Q: What does PBEsol ΔSCF on r2SCAN+rVV10 geometries give for a C atom (in C6H16NSi; bonded to 3 H and C; one of 4 alike) of reacted SiH3(NiPr2) (split into C6H16NSi (on O) and H (on Si)) on dehydrated a-SiO$_2$ (strained, exposed Si sites, 1.4 free OH nm⁻²) (adsorbed at a surface density of 0.69 × 10¹⁴ per cm²) (remark: its lab check passed, but had no case like this; one small patch, and a learned potential made the glass; the surface is metastable, as it has a lower form; other products may be lower)?
A: The C 1s binding energy (referenced to the vacuum level of the adsorbate-free surface, calibrated to one measured line) is 290.05 eV.

Task: estimate the PBEsol ΔSCF on r2SCAN+rVV10 geometries result for a C atom (in C4H4S; bonded to H and C, and to Al and 2 Ru of the surface) of reacted thiophene (rearranged) on bare RuAl(110) (coverage 1.00 per nm²) (remark: its lab check passed, but had no case like this; other products may be lower).
Answer: C 1s core-level binding energy relative to E$_F$ (calibrated against one experimental peak) 283.85 eV

Q: What does r2SCAN ΔSCF on r2SCAN+rVV10 geometries give for a C atom (in C4F5; bonded to F and C, and to N of the surface) of reacted hexafluorobutadiene (split into C4F5 (on N) and F (on Si)) on NH$_2$/NH-terminated a-Si$_3$N$_4$ (4.3 NH$_2$ nm⁻², 4.3 NH nm⁻²) (adsorbed at a surface density of 0.86 × 10¹⁴ per cm²) (remark: its lab check passed, but had no case like this; one small patch, and a learned potential made the glass; the surface is metastable, as it has a lower form; other products may be lower)?
A: The C 1s binding energy (referenced to the vacuum level of the adsorbate-free surface, calibrated to one measured line) is 292.10 eV.

Task: estimate the PBEsol ΔSCF on r2SCAN+rVV10 geometries result for a C atom (in C2H5; bonded to 2 H and C, and to In of the surface) of reacted InEt3 (split into C4H10In (on O) and C2H5 (on In)) on pristine surface of amorphous InGaZnO$_4$ (adsorbed at a surface density of 0.86 × 10¹⁴ per cm²) (remark: its lab check passed, but had no case like this; one small patch, and a learned potential made the glass; other products may be lower).
Answer: C 1s binding energy (referenced to the vacuum level of the adsorbate-free surface, calibrated to one measured line) 289.93 eV

Task: estimate the RPBE ΔSCF on r2SCAN+rVV10 geometries result for a C atom (bonded to 3 H and Al; one of 2 alike) of intact adsorbed AlMe3 on pristine NiAl (110) facet (adsorbed at a surface density of 1.08 × 10¹⁴ per cm²) (remark: its lab check passed, but had no case like this).
Answer: C 1s core-level binding energy relative to E$_F$ (calibrated against one experimental peak) 282.85 eV

Task: estimate the PBEsol ΔSCF on r2SCAN+rVV10 geometries result for a C atom (bonded to 3 H and C; one of 2 alike) of intact adsorbed AlMe2(OiPr) on uncovered (111) face of CoSi$_2$ with a terminal silicon–cobalt–silicon trilayer (adsorbed at a surface density of 0.91 × 10¹⁴ per cm²) (remark: its lab check passed, but had no case like this; at best metastable, as a reacted form is lower).
Answer: C 1s core-level binding energy relative to E$_F$ (calibrated against one experimental peak) 284.66 eV

Q: What does HSE06 ΔSCF on r2SCAN+rVV10 geometries give for a C atom (in C3H10NSi; bonded to 3 H and Si; one of 3 alike) of reacted SiMe3(NHSiMe3) (split into C3H9Si (on O) and C3H10NSi (on Hf)) on bare monoclinic-phase HfO$_2$ ($\bar{1}$11) substrate (adsorbed at a surface density of 0.76 × 10¹⁴ per cm²) (remark: its lab check passed, but had no case like this; other products may be lower)?
A: The C 1s binding energy (referenced to the vacuum level of the adsorbate-free surface, calibrated to one measured line) is 289.16 eV.

Q: What does HSE06 ΔSCF on r2SCAN+rVV10 geometries give for a C atom (in C4H9O; bonded to 2 H and 2 C; one of 2 alike) of reacted butanal (turned into C4H9O (with H from the slab, on Si)) on Si(100)-(2×1) with two H atoms per dimer, one at each end (adsorbed at a surface density of 0.85 × 10¹⁴ per cm²) (remark: other products may be lower)?
A: The C 1s binding energy (referenced to the vacuum level of the adsorbate-free surface, calibrated to one measured line) is 289.22 eV.

Q: What does RPBE ΔSCF on r2SCAN+rVV10 geometries give for a C atom (in C4H4; bonded to H and C, and to 3 W of the surface) of reacted thiophene (split into C4H4 (on W) and S (on W)) on pristine tungsten (110) substrate (adsorbed at a surface density of 0.88 × 10¹⁴ per cm²) (remark: its lab check passed, but had no case like this; other products may be lower)?
A: The C 1s core-level binding energy relative to E$_F$ (calibrated against one experimental peak) is 283.79 eV.

Task: estimate the HSE06 ΔSCF on r2SCAN+rVV10 geometries result for a C atom (bonded to O and 2 C; one of 2 alike) of intact adsorbed acetylacetone (enol) on a-Al$_2$O$_3$ with F coverage of 7.2 nm⁻² (adsorbed at a surface density of 0.90 × 10¹⁴ per cm²) (remark: its lab check passed, but had no case like this; one small patch, and a learned potential made the glass; the surface is metastable, as it has a lower form; less sure, as electrons probably drifted into a level that the hole pulls down).
Answer: C 1s binding energy (referenced to the vacuum level of the adsorbate-free surface, calibrated to one measured line) 294.18 eV

Q: What does RPBE ΔSCF on r2SCAN+rVV10 geometries give for a C atom (bonded to 2 H and 2 C; one of 2 alike) of intact adsorbed tricarbonyl(1,3-cyclohexadiene)ruthenium on Ru(0001), with a quarter layer of O in hcp hollows (2×2) (coverage 0.99 per nm²) (remark: its lab check passed, but had no case like this)?
A: The C 1s core-level binding energy relative to E$_F$ (calibrated against one experimental peak) is 284.75 eV.

Q: What does PBEsol ΔSCF on r2SCAN+rVV10 geometries give for a C atom (bonded to 3 H and C, and to Ti of the surface; one of 2 alike) of intact adsorbed GaEt3 on clean (001)-oriented C54 TiSi$_2$ surface (adsorbed at a surface density of 0.64 × 10¹⁴ per cm²) (remark: its lab check passed, but had no case like this; the thin slab distorts; the surface is metastable, as it has a lower form; at best metastable, as a reacted form is lower)?
A: The C 1s core-level binding energy relative to E$_F$ (calibrated against one experimental peak) is 284.95 eV.

Task: estimate the r2SCAN ΔSCF on r2SCAN+rVV10 geometries result for a C atom (bonded to 3 H and N; one of 2 alike) of intact adsorbed SiMe3(NMe2) on pristine molybdenum (110) substrate (adsorbed at a surface density of 0.89 × 10¹⁴ per cm²) (remark: its lab check passed, but had no case like this; at best metastable, as a reacted form is lower).
Answer: C 1s core-level binding energy relative to E$_F$ (calibrated against one experimental peak) 285.88 eV

Q: What does PBEsol ΔSCF on r2SCAN+rVV10 geometries give for a C atom (bonded to H and 2 C, and to Ta of the surface; C-C 1.44 to 1.52 Å, C-surface Ta 2.37 Å; one of 4 alike) of intact adsorbed aniline on clean (100) facet of the cubic polymorph of TaN (distorted structure) (adsorbed at a surface density of 0.65 × 10¹⁴ per cm²) (remark: its lab check passed, but had no case like this; the thin slab distorts; the surface is metastable, as it has a lower form; the slab is probably too thin, so it may be 0.4 eV off)?
A: The C 1s core-level binding energy relative to E$_F$ (calibrated against one experimental peak) is 284.44 eV.

Q: What does HSE06 ΔSCF on r2SCAN+rVV10 geometries give for a C atom (bonded to 2 H, N and C; one of 2 alike) of gaseous bis(1-dimethylamino-2-propoxo)nickel (Ni(dmap)2) (isolated molecular species) (remark: its lab check passed, but lacked some of these elements)?
A: The vacuum-referenced C 1s core-level binding energy calibrated against one experimental peak is 290.90 eV and the C 1s binding energy shift relative to C bonded to 4 H in gas-phase CH$_4$ is 0.06 eV.

Q: What does RPBE ΔSCF on r2SCAN+rVV10 geometries give for a C atom (bonded to 2 H, C and Al, and to Ir of the surface) of intact adsorbed AlEt3 on pristine iridium (111) substrate (adsorbed at a surface density of 0.98 × 10¹⁴ per cm²) (remark: its lab check passed, but had no case like this; partly dissociated, with a bond stretched by over 18%)?
A: The C 1s core-level binding energy relative to E$_F$ (calibrated against one experimental peak) is 284.03 eV.

Task: estimate the RPBE ΔSCF on r2SCAN+rVV10 geometries result for a C atom (bonded to 3 H and Si; one of 6 alike) of gaseous bis(trimethylsilyl)selenium (Se(SiMe3)2) (isolated molecular species) (remark: its lab check passed, but lacked some of these elements).
Answer: vacuum-referenced C 1s core-level binding energy calibrated against one experimental peak 289.69 eV and C 1s binding energy shift relative to C bonded to 4 H in gas-phase CH$_4$ -1.15 eV

Task: estimate the r2SCAN ΔSCF on r2SCAN+rVV10 geometries result for a C atom (in C8H10O2Ru; bonded to 3 H and C; one of 2 alike) of the adsorbed product of the step Ru(dmbd)(CO)3 → Ru(dmbd)(CO)2* + CO* (dmbd = 2,3-dimethylbutadiene) on pristine rhodium (111) substrate (adsorbed at a surface density of 1.01 × 10¹⁴ per cm²) (remark: its lab check passed, but had no case like this; the product may have lower forms; a charge-transfer final state, so the main line may lie higher).
Answer: C 1s core-level binding energy relative to E$_F$ (calibrated against one experimental peak) 284.31 eV